DFT results

| compound | system | functional | remark | result |
|---|---|---|---|---|
| surface reaction CH(a) → C(a) + H(a) on the Co(0001) facet | - | harmonic transition-state theory on rev-vdW-DF2 | this method missed its lab check on barriers | log10 of the forward rate constant in s⁻¹ (200 °C) 3.3; log10 of the forward rate constant in s⁻¹ (300 °C) 5.1; log10 of the forward rate constant in s⁻¹ (400 °C) 6.3; log10 of the backward rate constant in s⁻¹ (300 °C, per site at unit coverages) 7.0 |
| cleavage of adsorbed cyclo[CH(SiCl₃)CHCHCHCH] into adsorbed cyclopentadienyl and adsorbed SiCl₃ on the Si-terminated NiSi₂(111) surface | - | harmonic transition-state theory on RPBE//rev-vdW-DF2 | - | log10 of the forward rate constant in s⁻¹ (200 °C) -2.9; log10 of the forward rate constant in s⁻¹ (300 °C) 0.0; log10 of the forward rate constant in s⁻¹ (400 °C) 2.1; log10 of the backward rate constant in s⁻¹ (300 °C, per site at unit coverages) -2.9; log10 of the reaction probability per collision from the gas (300 °C) -18.0 |
| H loss from CH₃CH₂CH* to give CH₃CH₂C* and H* on the Si-terminated (101̄1) facet of hexagonal-phase MoSi₂ | - | harmonic transition-state theory on RPBE//rev-vdW-DF2 | - | log10 of the forward rate constant in s⁻¹ (200 °C) 4.0; log10 of the forward rate constant in s⁻¹ (300 °C) 5.5; log10 of the forward rate constant in s⁻¹ (400 °C) 6.7; log10 of the backward rate constant in s⁻¹ (300 °C, per site at unit coverages) 9.1 |
| CH₂OH_ads → CH₂_ads + OH_ads on Mo₂N(001) (β phase, Mo/N surface termination) | - | harmonic transition-state theory on optB88-vdW//rev-vdW-DF2 | the same calculation in rev-vdW-DF2 missed its lab check on barriers; the program warned about an electronic state | log10 of the forward rate constant in s⁻¹ (200 °C) 9.0; log10 of the forward rate constant in s⁻¹ (300 °C) 9.7; log10 of the forward rate constant in s⁻¹ (400 °C) 10.2 |
| SiBr₃(a) → SiBr₂(a) + Br(a) on the Mo(111) facet | - | harmonic transition-state theory on r2SCAN+rVV10//rev-vdW-DF2 | the same calculation in rev-vdW-DF2 missed its lab check on barriers | log10 of the forward rate constant in s⁻¹ (200 °C) 10.7; log10 of the forward rate constant in s⁻¹ (300 °C) 11.0; log10 of the forward rate constant in s⁻¹ (400 °C) 11.3; log10 of the backward rate constant in s⁻¹ (300 °C, per site at unit coverages) 1.2 |
| CH₃C(CH₂)(CH₃)NH₂(a) → CH₃C(CH₂)CH₃(a) + NH₂(a), TiN(100), N/Ti termination | - | harmonic transition-state theory on r2SCAN+rVV10//rev-vdW-DF2 | the same calculation in rev-vdW-DF2 missed its lab check on barriers | log10 of the forward rate constant in s⁻¹ (200 °C) 4.8; log10 of the forward rate constant in s⁻¹ (300 °C) 6.5; log10 of the forward rate constant in s⁻¹ (400 °C) 7.7; log10 of the backward rate constant in s⁻¹ (300 °C, per site at unit coverages) 4.5 |
| reaction Ru(tmm)(CO)2* → Ru(CO)2* + tmm* on Ru/Si-terminated CsCl-type RuSi(110) | tmm: trimethylenemethane | harmonic transition-state theory on optB88-vdW//rev-vdW-DF2 | the same calculation in rev-vdW-DF2 missed its lab check on barriers; close to its periodic image, so may depend on the cell's size | log10 of the forward rate constant in s⁻¹ (200 °C) 1.3; log10 of the forward rate constant in s⁻¹ (300 °C) 3.4; log10 of the forward rate constant in s⁻¹ (400 °C) 4.9; log10 of the backward rate constant in s⁻¹ (300 °C, per site at unit coverages) 4.0 |
| AlClI(ads) → AlI(ads) + Cl(ads) on Al-terminated θ-phase CuAl₂(001) | - | harmonic transition-state theory on RPBE//rev-vdW-DF2 | - | log10 of the forward rate constant in s⁻¹ (200 °C) 7.8; log10 of the forward rate constant in s⁻¹ (300 °C) 8.6; log10 of the forward rate constant in s⁻¹ (400 °C) 9.2; log10 of the backward rate constant in s⁻¹ (300 °C, per site at unit coverages) 9.7 |
| the reaction RuH(PF2)* → RuH* + PF2* on Ru(0001) | - | harmonic transition-state theory on r2SCAN+rVV10//rev-vdW-DF2 | the same calculation in rev-vdW-DF2 missed its lab check on barriers | log10 of the forward rate constant in s⁻¹ (200 °C) 10.3; log10 of the forward rate constant in s⁻¹ (300 °C) 10.7; log10 of the forward rate constant in s⁻¹ (400 °C) 11.0; log10 of the backward rate constant in s⁻¹ (300 °C, per site at unit coverages) 11.5 |
| reaction Cu(hfac)(vtms)* + O* → Cu(CF3C(O)CC(CF3)O)(vtms)* + OH* on Cu(111) | hfac: hexafluoroacetylacetonate, vtms: vinyltrimethylsilane, SiC5H12 | harmonic transition-state theory on rev-vdW-DF2 | this method missed its lab check on barriers | log10 of the forward rate constant in s⁻¹ (200 °C, per site at unit coverages) -1.0; log10 of the forward rate constant in s⁻¹ (300 °C, per site at unit coverages) 1.4; log10 of the forward rate constant in s⁻¹ (400 °C, per site at unit coverages) 3.0; log10 of the backward rate constant in s⁻¹ (300 °C, per site at unit coverages) 0.4 |
| *W(CH₃) → *W + *CH₃ on W(110) | - | harmonic transition-state theory on RPBE//rev-vdW-DF2 | - | log10 of the forward rate constant in s⁻¹ (200 °C) 4.7; log10 of the forward rate constant in s⁻¹ (300 °C) 5.8; log10 of the forward rate constant in s⁻¹ (400 °C) 6.6; log10 of the backward rate constant in s⁻¹ (300 °C, per site at unit coverages) 7.3 |
| reaction Co(CO)* → Co* + CO* on Si-terminated CoSi2(111) precovered with 16.1 Si per nm² | slab area 1.12 × 10⁻¹⁴ cm² per cell | harmonic transition-state theory on RPBE//rev-vdW-DF2 | the saddle has no imaginary mode on a rigid slab | log10 of the forward rate constant in s⁻¹ (200 °C) -6.9; log10 of the forward rate constant in s⁻¹ (300 °C) -3.4; log10 of the forward rate constant in s⁻¹ (400 °C) -1.0; log10 of the backward rate constant in s⁻¹ (300 °C, per site at unit coverages) 12.4 |
| CH₃Br(ads) → CH₃(ads) + Br(ads) on Si-terminated tetragonal WSi₂(112) | - | harmonic transition-state theory on r2SCAN+rVV10//rev-vdW-DF2 | the same calculation in rev-vdW-DF2 missed its lab check on barriers | log10 of the forward rate constant in s⁻¹ (200 °C) 6.1; log10 of the forward rate constant in s⁻¹ (300 °C) 7.1; log10 of the forward rate constant in s⁻¹ (400 °C) 7.9; log10 of the backward rate constant in s⁻¹ (300 °C, per site at unit coverages) -14.9; log10 of the reaction probability per collision from the gas (300 °C) -3.5 |
| cleavage of adsorbed SiF₂I₂ into adsorbed SiFI₂ and one F adatom on the Si-terminated (021) face of TiSi₂ in the C49 structure (lattice constants ordered a < c < b) | - | harmonic transition-state theory on RPBE//rev-vdW-DF2 | the path may rise further; only an estimate, as no saddle converged; the reactant is unbound in this method, so this means little | log10 of the forward rate constant in s⁻¹ (200 °C) 3.7; log10 of the forward rate constant in s⁻¹ (300 °C) 5.2; log10 of the forward rate constant in s⁻¹ (400 °C) 6.3 |
| dissociation of adsorbed NH₃ into adsorbed NH₂ and H on NH-precovered Ir(111) (7.8 NH per nm²) | slab area 1.03 × 10⁻¹⁴ cm² per cell | harmonic transition-state theory on rev-vdW-DF2 | this method missed its lab check on clean surfaces' barriers | log10 of the forward rate constant in s⁻¹ (200 °C) 1.5; log10 of the forward rate constant in s⁻¹ (300 °C) 3.4; log10 of the forward rate constant in s⁻¹ (400 °C) 4.7; log10 of the backward rate constant in s⁻¹ (300 °C, per site at unit coverages) 5.3; log10 of the reaction probability per collision from the gas (300 °C, if the layer doesn't block it) -7.6 |
| H loss from adsorbed cyclopentadienyl to give cyclo[CCHCHCHCH]* and H* on Al-terminated Al₃Ta(110) | - | harmonic transition-state theory on RPBE//rev-vdW-DF2 | - | log10 of the forward rate constant in s⁻¹ (200 °C) -4.3; log10 of the forward rate constant in s⁻¹ (300 °C) -1.4; log10 of the forward rate constant in s⁻¹ (400 °C) 0.7; log10 of the backward rate constant in s⁻¹ (300 °C, per site at unit coverages) 5.8 |
| the reaction Al(CH3)3* + RhCl(CO)2* → Al(CH3)3Cl* + Rh(CO)2* on Rh(111) | - | harmonic transition-state theory on optB88-vdW//rev-vdW-DF2 | the same calculation in rev-vdW-DF2 missed its lab check on barriers; only an estimate, as no saddle converged | log10 of the forward rate constant in s⁻¹ (200 °C, per site at unit coverages) 1.8; log10 of the forward rate constant in s⁻¹ (300 °C, per site at unit coverages) 3.4; log10 of the forward rate constant in s⁻¹ (400 °C, per site at unit coverages) 4.6 |
| formation of Cp_ads and H_ads from CpH_ads on the Al/Rh-terminated RhAl(110) slab | - | harmonic transition-state theory on optB88-vdW//rev-vdW-DF2 | the same calculation in rev-vdW-DF2 missed its lab check on barriers | log10 of the forward rate constant in s⁻¹ (200 °C) 4.6; log10 of the forward rate constant in s⁻¹ (300 °C) 6.1; log10 of the forward rate constant in s⁻¹ (400 °C) 7.2; log10 of the backward rate constant in s⁻¹ (300 °C, per site at unit coverages) 4.3; log10 of the reaction probability per collision from the gas (300 °C) -0.1 |
| TiI₃(a) → TiI₂(a) + I(a) on Ti₅Si₃(0001)-Si/Ti | - | harmonic transition-state theory on RPBE//rev-vdW-DF2 | its magnetic state may differ from rev-vdW-DF2's; the saddle is mainly another motion than the bond's breaking | log10 of the forward rate constant in s⁻¹ (200 °C) 11.4; log10 of the forward rate constant in s⁻¹ (300 °C) 11.6; log10 of the forward rate constant in s⁻¹ (400 °C) 11.7 |
| CHNH₂* fragmentation step giving NH₂* + CH* on an Ni(111) slab | - | harmonic transition-state theory on RPBE//rev-vdW-DF2 | - | log10 of the forward rate constant in s⁻¹ (200 °C) 5.2; log10 of the forward rate constant in s⁻¹ (300 °C) 6.7; log10 of the forward rate constant in s⁻¹ (400 °C) 7.7; log10 of the backward rate constant in s⁻¹ (300 °C, per site at unit coverages) 2.3 |
| decomposition SiH₂I* → SiH₂* + I* over Si-terminated IrSi(011), indexed with b < a < c | - | harmonic transition-state theory on RPBE//rev-vdW-DF2 | - | log10 of the forward rate constant in s⁻¹ (200 °C) 11.2; log10 of the forward rate constant in s⁻¹ (300 °C) 11.5; log10 of the forward rate constant in s⁻¹ (400 °C) 11.6; log10 of the backward rate constant in s⁻¹ (300 °C, per site at unit coverages) 9.2 |
| the reaction CH3C(C)O* → CH3CC* + O* on Al-terminated RuAl(100) | - | harmonic transition-state theory on RPBE//rev-vdW-DF2 | - | log10 of the forward rate constant in s⁻¹ (200 °C) -2.5; log10 of the forward rate constant in s⁻¹ (300 °C) 0.3; log10 of the forward rate constant in s⁻¹ (400 °C) 2.2; log10 of the backward rate constant in s⁻¹ (300 °C, per site at unit coverages) 1.9 |
| *TaCl₅ + *SiCl₃ → *TaCl₄ + *SiCl₄ on Si-terminated TaSi₂(101̄2) | - | harmonic transition-state theory on RPBE//rev-vdW-DF2 | the surface itself rearranges; the barrier may be far too high, as the path may not begin at the reactant's lowest pose; further bonds break past the saddle | log10 of the forward rate constant in s⁻¹ (200 °C, per site at unit coverages) -10.1; log10 of the forward rate constant in s⁻¹ (300 °C, per site at unit coverages) -6.2; log10 of the forward rate constant in s⁻¹ (400 °C, per site at unit coverages) -3.5; log10 of the backward rate constant in s⁻¹ (300 °C, per site at unit coverages) -6.0 |
| splitting of adsorbed SiBr₃N(CH₃)₂ into adsorbed SiBr₂N(CH₃)₂ and one bromine adatom on the silicon-terminated (210) face of TiSi (axis lengths b < c < a) | - | harmonic transition-state theory on optB88-vdW//rev-vdW-DF2 | the same calculation in rev-vdW-DF2 missed its lab check on barriers; the saddle is mainly another motion than the bond's breaking | log10 of the forward rate constant in s⁻¹ (200 °C) 7.9; log10 of the forward rate constant in s⁻¹ (300 °C) 8.5; log10 of the forward rate constant in s⁻¹ (400 °C) 8.9; log10 of the backward rate constant in s⁻¹ (300 °C, per site at unit coverages) -6.7; log10 of the reaction probability per collision from the gas (300 °C) -0.2 |